DFT results

formula & space group & system & functional & result \\
\hline
Ti₆CuTe₂ & P6̄2m, no. 189 & - & PBEsol+DMFT & long-time d-shell moment in the paramagnet (maximum over sites) 0.178 μB; instantaneous d-shell moment (maximum over sites) 1.685 μB; quasiparticle mass enhancement 1.240 \\
Ag₄SnSiS₂Te₄ & Cm, no. 8 & under uniaxial strain of +1.2% in the [010] direction & sX-LDA & calculated band gap 0.6 eV \\
Sn5Ge2C3 & R3m & - & PBEsol & calculated band gap 0.0 eV \\
TaRhNi₄ & F4̄3m, no. 216 & +2% (111) biaxial strain & HSE06 & volume 12 Å3/atom \\